{"compound": "SrCaBiBr", "space_group": "R3m", "method": "r2SCAN meta-GGA", "m_h* (harmonic average over directions) [mₑ]": 0.410}
{"compound": "ZnCd₂HgSe₄", "space_group": "Cm", "method": "r2SCAN meta-GGA", "m_h* (harmonic average over directions) [mₑ]": 0.222, "highest Γ-point phonon frequency of the simulation cell [1/cm]": 194.2, "formation energy referenced to the Cm phases of CdHgSe₂ and ZnCdSe₂ [meV atom⁻¹]": 6.544}
{"compound": "In2AlGaSe4", "space_group": "Cm", "method": "DFT (PBEsol)", "m_h* (harmonic average over directions) [mₑ]": 0.486, "G_H [GPa]": 14.95, "VRH-averaged elastic modulus E [GPa]": 37.26, "highest Γ-point phonon frequency of the simulation cell [1/cm]": 386.3, "formation energy referenced to the Cm phases of InAlSe₂ and InGaSe₂ [meV atom⁻¹]": 0.680, "ν_VRH": 0.246}
{"compound": "HgZnSi₂P₄", "space_group": "I4̄", "method": "r2SCAN meta-GGA", "m_h* (harmonic average over directions) [mₑ]": 0.470}
{"compound": "NaMgCuF₆", "space_group": "P312", "method": "r2SCAN+SOC", "remark": "doubtful", "m_h* (harmonic average over directions) [mₑ]": 6.224}
{"compound": "BeHgCdSe₃", "space_group": "Imm2", "method": "rSCAN", "m_h* (harmonic average over directions) [mₑ]": 0.215}
{"compound": "Mg2CdHg2Te5", "space_group": "R3m", "method": "r2SCAN meta-GGA", "m_h* (harmonic average over directions) [mₑ]": 0.156}
{"compound": "MgIn₂Se₂Te₂", "space_group": "P1", "method": "DFT-LDA", "m_h* (harmonic average over directions) [mₑ]": 0.220}